DFT results

tetragonal Bi2 Fe1 Pd1 Ti2 in #122 / r2SCAN meta-GGA / net moment: 0.00 μB per atom
LaCrZr2N4 in Cmcm / r2SCAN meta-GGA / net moment: 0.00 μB per atom
cubic Cu1 F6 K2 Tl1 in #225 / r2SCAN meta-GGA / net moment: 0.00 μB per atom
rhombohedral Co1 Ni8 Y3 in #166 / r2SCAN meta-GGA / net moment: 0.23 μB per atom
cubic Cu2O(SeO3) / r²SCAN+U / net moment: 0.14 μB per atom [observed: saturation moment per atom = 0.151 μB (single crystal, 5 K, magnetometry)]
tetragonal Co1 Pd1 Ti2 in #123 / r2SCAN meta-GGA / net moment: 0.00 μB per atom
MnRuIr2 in P4/mmm / r2SCAN meta-GGA / net moment: 0.00 μB per atom
rhombohedral Co9 Hf1 La2 in #166 / r2SCAN meta-GGA / net moment: 0.96 μB per atom
tetragonal Mn1 Rh9 W2 in #123 / r2SCAN meta-GGA / net moment: 0.32 μB per atom
monoclinic Cu1 F3 H1 in #14 / r2SCAN meta-GGA / net moment: 0.00 μB per atom
monoclinic Ce1 K2 Pa1 Se4 in #10 / r²SCAN+rVV10 / net moment: 0.38 μB per atom
orthorhombic Cr1 Mo1 Nb2 in #74 / r2SCAN meta-GGA / net moment: 0.12 μB per atom
rhombohedral Cu1 Zn8 Zr3 in #160 / r2SCAN meta-GGA / net moment: 0.16 μB per atom
K3Ac3NpO8 in R-3m / r2SCAN meta-GGA / net moment: 0.20 μB per atom
tetragonal Pt4 Sc4 Y5 in #87 / r2SCAN meta-GGA / net moment: 0.08 μB per atom
trigonal Br6 Li1 Pu1 Sr1 in #163 / r²SCAN+rVV10 / net moment: 0.56 μB per atom